{"compound": "hydroxylated α-cristobalite SiO₂(101) (single silanols, 4.9 OH/nm²)", "system": "gain peak (mostly the O-H stretch of hydrogen-bonded OH bonded to Si; the lower in wavenumber of 2 such) in the infrared difference spectrum (after less before, reacting groups only, field normal to the surface, 20 cm-1 line width) of the step O-SiMe3* + Sn(NMe2)4 → O-Sn(NMe2)3* + SiMe3(NMe2) (earlier: SiMe3(NMe2) binds at O-H and loses NMe2 as HNMe2), 1.6 nm² cell", "method": "r2SCAN+rVV10", "remark": "such values missed their lab check in r2SCAN+rVV10; the product may have lower forms", "harmonic frequency [cm⁻¹]": 2909}
{"compound": "c-[CCH(O)CH₂CH₂CHCHCH₂CH₂]* + O* → c-[CCH(O)CH₂CH₂CCHCH₂CH₂]* + OH* on Rh(100)", "method": "harmonic transition-state theory on RPBE//rev-vdW-DF2", "lg(kf/s⁻¹) at 200 °C, site-normalised, unit coverages": 1.1, "lg(kf/s⁻¹) at 300 °C, site-normalised, unit coverages": 3.1, "lg(kf/s⁻¹) at 400 °C, site-normalised, unit coverages": 4.6, "log₁₀(k_−1/s⁻¹), reverse step, per site with θ = 1 for each reacting adsorbate, T = 300 °C": 0.6}